Simulation summary

BiFeO$_{3}$ (BFO) [R3m], P = 4 GPa by PBEsol -> change in volume -3.921 %
ordered Ba$_{1.5}$Sr$_{0.5}$H$_{3}$NSe$_{6}$ [P$\bar{6}$], P = 8 GPa by r2SCAN -> change in volume -17.86 %
Fe$_{2}$IrNi$_{5}$ [I4/mmm], P = 4 GPa by PBE -> change in volume -1.818 %
SrZn$_{2}$Sb$_{2}$ [P$\bar{3}$m1], P = 4 GPa by PBEsol -> change in volume -6.854 %
alpha-molybdenum disilicide, P = 4 GPa by PBEsol -> change in volume -1.737 %
RuCoNi$_{2}$Si$_{8}$ [R3m], P = 6 GPa by PBEsol -> change in volume -3.138 %
Cs2AuTlI6 [P4/mmm], at 8 GPa by r2SCAN -> change in volume -20.48 %
CoPtNi$_{4}$Cu$_{2}$ [P3m1], P = 7.5 GPa by PBEsol -> change in volume -3.201 %
La$_{2}$TiRuO$_{6}$ [P4/mmm], P = 4 GPa by r2SCAN -> change in volume -1.874 %
ZrWO$_{5}$ [I4mm], P = 2.5 GPa by LDA -> change in volume -1.836 %
In$_{5}$Bi$_{3}$ [I4/mcm], P = 1 GPa by r2SCAN -> change in volume -2.151 %
LaHf$_{3}$Bi$_{5}$ [P$\bar{6}$2m], P = 4.5 GPa by PBE -> change in volume -10.09 %
AuSbSSe [R3m], P = 2 GPa by PBEsol -> change in volume -5.217 %
LaInSb [I4$_{1}$md], P = 2 GPa by PBE -> change in volume -3.989 %
ordered Hf$_{0.5}$Ti$_{0.5}$N [P4/mmm], P = 5 GPa by PBEsol -> change in volume -1.651 %
Hg$_{3}$S$_{2}$Se [P3m1], P = 6 GPa by PBE -> change in volume -9.453 %
Ca$_{2}$TiVO$_{6}$ [P4/mmm], P = 1.5 GPa by PBEsol -> change in volume -0.756 %
Sc$_{2}$V$_{2}$PtCu [P4/mmm], P = 8 GPa by PBEsol -> change in volume -5.416 %
Li6CSe [P-6m2], at 9 GPa by r2SCAN -> change in volume -15.17 %
VMoS$_{2}$Se$_{2}$ [P$\bar{6}$m2], P = 3 GPa by PBE+D3(BJ) -> change in volume -5.058 %
SnSi7C4Ge4 [P3m1], at 5 GPa by PBEsol (remark: doubtful: the cells may differ in a second way, such as a distortion that only some of them made, so their differences needn't come from the stated change) -> change in volume -5.568 %
In$_{2}$GaNAs$_{2}$ [P3m1], P = 3 GPa by PBE -> change in volume -4.796 %
HgSnAsBi [R3m], P = 4 GPa by PBE -> change in volume -8.537 %
ordered Mg$_{0.4}$Zn$_{0.6}$O [R$\bar{3}$m], P = 9 GPa by PBE -> change in volume -4.911 %